## ordered Cd₀.₂₅Zn₀.₇₅Se₀.₅Te₀.₅ [#160], [112̄0] axis strained uniaxially by +0.75%
PET-OMat-S (machine-learned potential) results
strain energy: 0.254 meV per atom
axial stress under uniaxial loading (tensile positive): 0.386 GPa

## FePt₂Mn [#12]
HISS results
remark: doubtful: the cell isn't fully relaxed
N(E) within ~0.4 eV of EF: 0.225 states/eV per atom
near-EF spin polarization: -16.92 %
highest spin moment of any atom: 4.436 Bohr magnetons

## Ca2PF [Pmmn], +2% biaxial strain in the (001) plane
DFT-HSE06 results
computed lowest direct bandgap: 2.038 eV
strain energy: 5.824 meV per atom
⟨σ∥⟩ (tension positive): 2.104 GPa

## ordered Cd₀.₅Hg₀.₅S₀.₅Se₀.₅ [#25]
PBE0 results
computed band gap: 1.5 eV

## Mn₃Rh [#221]
AM05 results
N(E) within ~0.2 eV of EF: 1.444 states/eV per atom
Fermi-surface average of vF: 3.117 10⁵ m/s

## ordered Sc₀.₂₅In₀.₂₅Al₀.₅N [#10], P = 4 GPa
MS2 results
volume: 10 Å³/atom

## CdInAlSe₄ [#82], in the unit cell of MgInAlSe₄
DFT-HSE06 results
computed lowest direct bandgap: 2.395 eV

## Pb₆S₃Se₂Te [#156]
DFT-HSE06 results
computed band gap: 1.5 eV